Computed values

| formula | functional | remark | film growth energy per atom for ML 1 with unstrained bulk metal as the reference (negative sign = wetting) [eV] | per-atom energy of added monolayer 2 with the unstrained bulk metal as zero [eV] |
|---|---|---|---|---|
| pseudomorphic Pd on clean cubic TaN(100) | r2SCAN+rVV10 | this method missed its lab check on wetting; this method wrongly makes the bulk metal magnetic; depends on the slab's thickness, as the crystal is unstable; includes a change of the substrate itself; a soft, vacancy-free slab, unlike the real crystal | 0.14 | -0.14 |